- Zn$_2$Ti$_3$O$_8$ (P2$_1$/c, #14): r2SCAN V/N 13.2 Å³ per atom